Computed values

Mn₂OSe (space group I4̄2d), using the Cd₂OSe cell parameters by PBEsol (remark: without LO-TO splitting) → ω_max(Γ) 315 cm⁻¹